With AM05, we obtain for Nb3VW2 in #156 (remark: doubtful: it includes the strain energy of another functional's geometry) a ΔE_mix vs. P-3m1 V2W and P-3m1 Nb2W of 26.68 meV/atom.